First-principles data

Task: estimate the HSE06 result for brownmillerite Sr2In2O5 (Ima2).
Answer: HSE06 Fermi surface complexity factor for electrons 1, HSE06 electron effective mass along the lightest direction 0.33 m_e, effective mass m* of electrons along the axis of largest mass from the HSE06 hybrid functional 0.35 m_e, smallest HSE06-calculated vertical energy difference between the electron band and the next band near the CB edge 2.85 eV, assured electron Fermi-surface complexity factor Nv*K* at the HSE06 level 1 and assured DOS mass md* for electrons from HSE06 0.33 m_e

Q: What does HSE06 give for MgZrO3 (magnesium zirconate) (R-3)?
A: The HSE06 Fermi surface complexity factor for electrons is 8.2, the HSE06 electron effective mass along the lightest direction is 2.51 m_e, the effective mass m* of electrons along the axis of largest mass from the HSE06 hybrid functional is 7.16 m_e, the smallest HSE06-calculated vertical energy difference between the electron band and the next band near the CB edge is 0.22 eV, the assured electron Fermi-surface complexity factor Nv*K* at the HSE06 level is 8.2 and the assured DOS mass md* for electrons from HSE06 is 10.89 m_e.

Q: What does HSE06 give for Sr2Nb2O7 (Cmc21)?
A: The HSE06 Fermi surface complexity factor for electrons is 1.2, the HSE06 electron effective mass along the lightest direction is 0.61 m_e, the effective mass m* of electrons along the axis of largest mass from the HSE06 hybrid functional is 5.58 m_e, the smallest HSE06-calculated vertical energy difference between the electron band and the next band near the CB edge is 0.11 eV, the assured electron Fermi-surface complexity factor Nv*K* at the HSE06 level is 1.2 and the assured DOS mass md* for electrons from HSE06 is 1.46 m_e.

Q: What does HSE06 give for double perovskite Pb2MgTeO6 (Fm-3m)?
A: The HSE06 Fermi surface complexity factor for electrons is 3.1, the HSE06 electron effective mass along the lightest direction is 0.36 m_e, the effective mass m* of electrons along the axis of largest mass from the HSE06 hybrid functional is 0.36 m_e, the smallest HSE06-calculated vertical energy difference between the electron band and the next band near the CB edge is 1.11 eV, the assured electron Fermi-surface complexity factor Nv*K* at the HSE06 level is 3.1 and the assured DOS mass md* for electrons from HSE06 is 0.78 m_e.

Task: estimate the HSE06 result for 2H delafossite silver aluminate.
Answer: HSE06 Fermi surface complexity factor for electrons 1.3, HSE06 electron effective mass along the lightest direction 0.27 m_e, effective mass m* of electrons along the axis of largest mass from the HSE06 hybrid functional 1.06 m_e, smallest HSE06-calculated vertical energy difference between the electron band and the next band near the CB edge 1.53 eV, assured electron Fermi-surface complexity factor Nv*K* at the HSE06 level 1.3 and assured DOS mass md* for electrons from HSE06 0.65 m_e

Q: What does HSE06 give for SnGeO4 (Cmmm)?
A: The HSE06 Fermi surface complexity factor for electrons is 1, the HSE06 electron effective mass along the lightest direction is 0.21 m_e, the effective mass m* of electrons along the axis of largest mass from the HSE06 hybrid functional is 0.29 m_e, the assured electron Fermi-surface complexity factor Nv*K* at the HSE06 level is 1, the assured DOS mass md* for electrons from HSE06 is 0.24 m_e and the minimum direct CB1–CB2 splitting near the CBM (HSE06, up to 5 eV) is 4.57 eV.

Q: What does HSE06 give for AgZn2BO4 (I-42m)?
A: The HSE06 Fermi surface complexity factor for electrons is 1, the HSE06 electron effective mass along the lightest direction is 0.33 m_e, the effective mass m* of electrons along the axis of largest mass from the HSE06 hybrid functional is 0.35 m_e, the assured electron Fermi-surface complexity factor Nv*K* at the HSE06 level is 1, the assured DOS mass md* for electrons from HSE06 is 0.33 m_e and the minimum direct CB1–CB2 splitting near the CBM (HSE06, up to 5 eV) is 4.63 eV.

Q: What does HSE06 give for Mg2SnGeN4 (Pmn21)?
A: The HSE06 Fermi surface complexity factor for electrons is 1, the HSE06 electron effective mass along the lightest direction is 0.19 m_e, the effective mass m* of electrons along the axis of largest mass from the HSE06 hybrid functional is 0.25 m_e, the smallest HSE06-calculated vertical energy difference between the electron band and the next band near the CB edge is 2 eV, the assured electron Fermi-surface complexity factor Nv*K* at the HSE06 level is 1 and the assured DOS mass md* for electrons from HSE06 is 0.22 m_e.

Q: What does HSE06 give for Sr4In6O13 (Iba2)?
A: The HSE06 Fermi surface complexity factor for electrons is 0.9, the HSE06 electron effective mass along the lightest direction is 0.33 m_e, the effective mass m* of electrons along the axis of largest mass from the HSE06 hybrid functional is 0.38 m_e, the smallest HSE06-calculated vertical energy difference between the electron band and the next band near the CB edge is 1.54 eV, the assured electron Fermi-surface complexity factor Nv*K* at the HSE06 level is 0.9 and the assured DOS mass md* for electrons from HSE06 is 0.34 m_e.

Q: What does HSE06 give for ZnV2O6 (zinc metavanadate) (C2/m)?
A: The HSE06 Fermi surface complexity factor for electrons is 2.7, the HSE06 electron effective mass along the lightest direction is 2.07 m_e, the effective mass m* of electrons along the axis of largest mass from the HSE06 hybrid functional is 4.84 m_e, the smallest HSE06-calculated vertical energy difference between the electron band and the next band near the CB edge is 0.07 eV, the assured electron Fermi-surface complexity factor Nv*K* at the HSE06 level is 2.7 and the assured DOS mass md* for electrons from HSE06 is 4.87 m_e.

Task: estimate the HSE06 result for calcite-type GaBO3 (R-3c).
Answer: HSE06 Fermi surface complexity factor for electrons 1.2, HSE06 electron effective mass along the lightest direction 0.45 m_e, effective mass m* of electrons along the axis of largest mass from the HSE06 hybrid functional 1.58 m_e, smallest HSE06-calculated vertical energy difference between the electron band and the next band near the CB edge 2.14 eV, assured electron Fermi-surface complexity factor Nv*K* at the HSE06 level 1.2 and assured DOS mass md* for electrons from HSE06 0.67 m_e

Q: What does HSE06 give for CaHfN2 (R-3m)?
A: The HSE06 Fermi surface complexity factor for electrons is 4.4, the HSE06 electron effective mass along the lightest direction is 0.31 m_e, the effective mass m* of electrons along the axis of largest mass from the HSE06 hybrid functional is 0.32 m_e, the assured electron Fermi-surface complexity factor Nv*K* at the HSE06 level is 4.4, the assured DOS mass md* for electrons from HSE06 is 0.83 m_e and the minimum direct CB1–CB2 splitting near the CBM (HSE06, up to 5 eV) is 4.95 eV.

Q: What does HSE06 give for Mg2Ti3O8 (P63mc)?
A: The HSE06 Fermi surface complexity factor for electrons is 4.2, the HSE06 electron effective mass along the lightest direction is 1.82 m_e, the smallest HSE06-calculated vertical energy difference between the electron band and the next band near the CB edge is 0.00 eV, the assured electron Fermi-surface complexity factor Nv*K* at the HSE06 level is 4.1, the assured DOS mass md* for electrons from HSE06 is 6.08 m_e and the minimum direct CB1–CB2 splitting near the CBM (HSE06, up to 5 eV) is 0.00 eV.

Q: What does HSE06 give for scheelite-type hafnium germanate?
A: The HSE06 Fermi surface complexity factor for electrons is 4.9, the HSE06 electron effective mass along the lightest direction is 0.64 m_e, the effective mass m* of electrons along the axis of largest mass from the HSE06 hybrid functional is 2.03 m_e, the smallest HSE06-calculated vertical energy difference between the electron band and the next band near the CB edge is 0.67 eV, the assured electron Fermi-surface complexity factor Nv*K* at the HSE06 level is 4.9 and the assured DOS mass md* for electrons from HSE06 is 2.38 m_e.

Task: estimate the HSE06 result for BaAu2O4 (I41/a).
Answer: HSE06 Fermi surface complexity factor for electrons 1.5, HSE06 electron effective mass along the lightest direction 4.93 m_e, effective mass m* of electrons along the axis of largest mass from the HSE06 hybrid functional 6.78 m_e, smallest HSE06-calculated vertical energy difference between the electron band and the next band near the CB edge 0.35 eV, assured electron Fermi-surface complexity factor Nv*K* at the HSE06 level 1.5 and assured DOS mass md* for electrons from HSE06 6.21 m_e

Q: What does HSE06 give for CuNbO3 (Cmcm)?
A: The HSE06 Fermi surface complexity factor for electrons is 2.6, the HSE06 electron effective mass along the lightest direction is 0.32 m_e, the effective mass m* of electrons along the axis of largest mass from the HSE06 hybrid functional is 8.44 m_e, the smallest HSE06-calculated vertical energy difference between the electron band and the next band near the CB edge is 0.16 eV, the assured electron Fermi-surface complexity factor Nv*K* at the HSE06 level is 2.6 and the assured DOS mass md* for electrons from HSE06 is 0.98 m_e.

Q: What does HSE06 give for cation-ordered wurtzite Zn3WN4?
A: The HSE06 Fermi surface complexity factor for electrons is 1.1, the HSE06 electron effective mass along the lightest direction is 0.67 m_e, the effective mass m* of electrons along the axis of largest mass from the HSE06 hybrid functional is 1.41 m_e, the smallest HSE06-calculated vertical energy difference between the electron band and the next band near the CB edge is 0.02 eV, the assured electron Fermi-surface complexity factor Nv*K* at the HSE06 level is 1.1 and the assured DOS mass md* for electrons from HSE06 is 0.93 m_e.

Task: estimate the HSE06 result for MgCN2 (R-3m).
Answer: HSE06 Fermi surface complexity factor for electrons 3.6, HSE06 electron effective mass along the lightest direction 0.69 m_e, effective mass m* of electrons along the axis of largest mass from the HSE06 hybrid functional 1.03 m_e, assured electron Fermi-surface complexity factor Nv*K* at the HSE06 level 3.6, assured DOS mass md* for electrons from HSE06 2.06 m_e and minimum direct CB1–CB2 splitting near the CBM (HSE06, up to 5 eV) 3.30 eV

Q: What does HSE06 give for MgAl2GeN4 (Pc)?
A: The HSE06 Fermi surface complexity factor for electrons is 1, the HSE06 electron effective mass along the lightest direction is 0.27 m_e, the effective mass m* of electrons along the axis of largest mass from the HSE06 hybrid functional is 0.32 m_e, the smallest HSE06-calculated vertical energy difference between the electron band and the next band near the CB edge is 1.72 eV, the assured electron Fermi-surface complexity factor Nv*K* at the HSE06 level is 1 and the assured DOS mass md* for electrons from HSE06 is 0.30 m_e.

Task: estimate the HSE06 result for 6H-SiC (P63mc).
Answer: HSE06 Fermi surface complexity factor for electrons 7, HSE06 electron effective mass along the lightest direction 0.36 m_e, effective mass m* of electrons along the axis of largest mass from the HSE06 hybrid functional 2.12 m_e, smallest HSE06-calculated vertical energy difference between the electron band and the next band near the CB edge 0.00 eV, assured electron Fermi-surface complexity factor Nv*K* at the HSE06 level 7 and assured DOS mass md* for electrons from HSE06 1.81 m_e

Task: estimate the HSE06 result for BaSiN2 (Cmce).
Answer: HSE06 Fermi surface complexity factor for electrons 3.9, HSE06 electron effective mass along the lightest direction 0.74 m_e, effective mass m* of electrons along the axis of largest mass from the HSE06 hybrid functional 1.14 m_e, smallest HSE06-calculated vertical energy difference between the electron band and the next band near the CB edge 0.01 eV, assured electron Fermi-surface complexity factor Nv*K* at the HSE06 level 3.9 and assured DOS mass md* for electrons from HSE06 2.35 m_e

Task: estimate the HSE06 result for cristobalite-type boron phosphate (I-4).
Answer: HSE06 Fermi surface complexity factor for electrons 1, HSE06 electron effective mass along the lightest direction 0.56 m_e, effective mass m* of electrons along the axis of largest mass from the HSE06 hybrid functional 0.57 m_e, smallest HSE06-calculated vertical energy difference between the electron band and the next band near the CB edge 1.07 eV, assured electron Fermi-surface complexity factor Nv*K* at the HSE06 level 1 and assured DOS mass md* for electrons from HSE06 0.56 m_e

Q: What does HSE06 give for ZrOSe (P213)?
A: The HSE06 Fermi surface complexity factor for electrons is 4.5, the HSE06 electron effective mass along the lightest direction is 0.98 m_e, the effective mass m* of electrons along the axis of largest mass from the HSE06 hybrid functional is 0.98 m_e, the smallest HSE06-calculated vertical energy difference between the electron band and the next band near the CB edge is 0.01 eV, the assured electron Fermi-surface complexity factor Nv*K* at the HSE06 level is 4.5 and the assured DOS mass md* for electrons from HSE06 is 2.67 m_e.

Q: What does HSE06 give for Zn2GaPN4 (I-4)?
A: The HSE06 Fermi surface complexity factor for electrons is 1, the HSE06 electron effective mass along the lightest direction is 0.31 m_e, the effective mass m* of electrons along the axis of largest mass from the HSE06 hybrid functional is 0.35 m_e, the smallest HSE06-calculated vertical energy difference between the electron band and the next band near the CB edge is 0.75 eV, the assured electron Fermi-surface complexity factor Nv*K* at the HSE06 level is 1 and the assured DOS mass md* for electrons from HSE06 is 0.32 m_e.